{"compound": "triclinic HfZr5S2Se10", "space_group": "P1", "method": "HSE06+D3", "mean distance from Hf to its 6 nearest neighbours [Å]": 2.640}
{"compound": "monoclinic HfTi3Co2Au2", "space_group": "Cm", "method": "r²SCAN", "mean distance from Hf to its 6 nearest neighbours [Å]": 2.689, "mean distance from Ti to its 6 nearest neighbours [Å]": 2.670}